Calculated properties

| formula | symmetry | method | remark | total magnetic moment per atom [μB per atom] |
|---|---|---|---|---|
| BaBe2N2 | #140 | r2SCAN+rVV10 | - | 0.00 |
| ScPtAl | #62 | r2SCAN | - | 0.00 |
| CaGaN | #129 | r2SCAN | - | 0.00 |
| KNaSe | #129 | r2SCAN+rVV10 | - | 0.00 |
| Y15Au16Sb | Fm-3m | r2SCAN | - | 0.00 |
| Gd8Al7MoO24 | P-1 | r2SCAN | the magnetic order is undecided | 1.32 |
| MgCd7Zn8Se8S8 | P1 | r2SCAN | - | 0.00 |
| SrMg2O3 | Immm | r2SCAN | - | 0.00 |